* InAl2N3 (P3m1): HSE06@PBE calculated largest spacing between adjacent energy levels near the Fermi level 1.697 eV, calculated energy of the lowest unoccupied state relative to the highest occupied state 1.697 eV
* ScIn3N4 (Pm-3m): BLYP calculated largest spacing between adjacent energy levels near the Fermi level 0.263 eV, calculated energy of the lowest unoccupied state relative to the highest occupied state 0.263 eV